DFT results

With TASK, we obtain for a Si dangling bond with three C neighbors and an added F atom near the 4H-SiC(11-20)/SiO$_2$ interface (0.8 Å into the 4H-SiC from interface 1) (remark: one site in one model; shallow levels aren't counted; a lower structure may be missing) a thermodynamically stable charge state with E$_F$ at the 4H-SiC valence band maximum of 1 e and a q(E$_F$ = E$_C$), 4H-SiC of 0.00 e.
Calculations on Sc-substituted wurtzite AlN (27.1% cation-site substitution) (stress-free, one quasi-random Al35Sc13N48 cell, single domain) with r²SCAN+rVV10 yield a piezoelectric strain coefficient d$_{33}$ of 15.6 pm/V, a piezoelectric strain coefficient d$_{31}$ of -5.8 pm/V, a piezoelectric strain coefficient d$_{15}$ of -2.5 pm/V and an effective piezoelectric coefficient d33,f of a clamped film along c of 9.29 pm/V.
Calculations on the reaction Mo(CO)6 → Mo(CO)5* + CO at a full inhibitor layer of 1,2,4-triazole (bound by triazole + OH* → C2H2N3* + H2O; 3.4 per nm²), less one molecule per cell, on amorphous SiO$_2$ film surface with an areal OH density of 4.1/nm² (1.45 nm² cell, gas at 10 Pa) with transition-state theory on optB88-vdW//r²SCAN+rVV10 (remark: not checked against measurements; one patch of a glass that a learned potential made; the slab has a lower form; with estimated vibrations) yield a base-10 logarithm of the per-site net rate in s⁻¹ at 150 °C, assuming no competing reactions of -11.0, a base-10 logarithm of the per-site net rate in s⁻¹ at 250 °C, assuming no competing reactions of -9.0 and a base-10 logarithm of the per-site net rate in s⁻¹ at 350 °C, assuming no competing reactions of -7.6.
With DD-PBE0 on HSE06 geometries, we obtain for C on O's site next to a vacancy of O in alpha-Al2O3 (R-3c) (charge -1, spin 1/2, about C1 symmetry) an integrated spin density summed over all Al sites of 0.58 electrons, an integrated spin density summed over all C sites of 0.19 electrons and an integrated spin density summed over all O sites of 0.22 electrons.
With rev-vdW-DF2 on r²SCAN+rVV10 geometries, we obtain for one Cr atom on suspended single-layer 1H-MoS$_2$ with one O substituting for S on the upper side (remark: not checked against measurements; the path crosses beside the opening; assumes that the spin changes freely) a ΔE‡ for downward passage through the sheet, relative to the landing site on the upper face of 2.35 eV, a ΔE‡ for upward passage through the sheet, relative to the landing site on the lower face of 2.21 eV and a through-sheet diffusion barrier from the deepest site of 2.46 eV.
Calculations on Ta at the Hf position (Ta$_{\mathrm{Hf}}$) in monoclinic hafnium(IV) oxide (charge 0, spin 1/2, about C1 symmetry, nucleus: Hf with 7 O at 2.04 to 2.26 Å, 3.29 Å from the atom with the most spin) with DD-PBE0 on HSE06 geometries (remark: hardly checked against measurements for such a metal; the isotropic part lacks core polarization) yield a ¹⁷⁷Hf isotropic hyperfine parameter a$_{iso}$ of 7.07 MHz and an axial part (A∥ − A$_{iso}$)/2 of the ¹⁷⁷Hf hyperfine tensor of 0.26 MHz.
Calculations on a missing nitrogen atom near the interface of Al$_{0.25}$Ga$_{0.75}$N coherently grown on GaN(0001) (3.6 Å into the GaN from interface 2, the N face, (000-1), of GaN against Al0.25Ga0.75N, at a site bonded to 4 Ga) with HSE (remark: one site in one model; this method missed its lab check) yield an isotropic HFCC (69Ga) of the atom with the largest spin population, charge state 0 of 871.0 MHz.
Calculations on an O vacancy holding one H (charge 0; as H on metal; the missing O was bonded to 2 In and 1 Zn; nearest metals In at 1.8 Å, In at 1.9 Å, Zn at 2.2 Å, Zn at 2.5 Å and In at 3.5 Å) in InGaZnO$_4$ in a low-density amorphous state at 5.24 g/cm³ with HSE06 on r²SCAN geometries (remark: not checked against measurements; a learned potential made the glass; this form is never the stable one in HSE06) yield a root-mean-square width of the entire electron spin resonance spectrum arising from indium, gallium and hydrogen hyperfine interactions of 297.2 mT, a residual In, Ga and H hyperfine-induced ESR width without the dominant nucleus (SD of the full spectrum about its centre) of 65.4 mT and a PR_spin (fraction of cell, ≈170 atoms) of 0.047.
Calculations on P segregated at the Σ5 (310)[001] symmetric tilt grain boundary in fcc Cu (substituting for Cu 2.1 Å from the boundary plane, one solute atom per 0.81 nm²) with r²SCAN (remark: this method missed its lab check) yield a segregation energy from substitutional solution in bulk copper (negative when the solute is bound) of -0.26 eV.
Calculations on the gas-phase reaction SiMe3(NiPr2) → SiHMe3 + iPrN=CMe2 with r²SCAN-D4//PBE0-D3(BJ) (remark: not checked against measurements) yield a ΔrH(298 K) of 106.2 kJ/mol.
With transition-state theory on r²SCAN+rVV10, we obtain for the reaction Ru(chd)(CO)3 → C9H7O3Ru* + H* (by C-H scission; Ru(chd)(CO)3 = tricarbonyl(1,3-cyclohexadiene)ruthenium) at a full inhibitor layer of ethanol (bound by EtOH → C2H5O* + ½ H2; 5.7 per nm²) on clean Ru(0001) (1.57 nm² cell, gas at 10 Pa) (remark: not checked against measurements; an unconfirmed saddle; no path to this product was searched; the inhibitors move aside, over an unknown barrier; with estimated vibrations) a base-10 logarithm of the per-site net rate in s⁻¹ at 150 °C, assuming no competing reactions of -18.2, a base-10 logarithm of the per-site net rate in s⁻¹ at 250 °C, assuming no competing reactions of -15.5 and a base-10 logarithm of the per-site net rate in s⁻¹ at 350 °C, assuming no competing reactions of -13.6.
With ωB97M-V//ωB97X-D3(BJ), we obtain for the gas-phase dissociation ZnEt(NEt2) → Zn(NEt2) + C2H5 (remark: not checked against measurements) a bond cleavage energy at 0 K of 3.04 eV.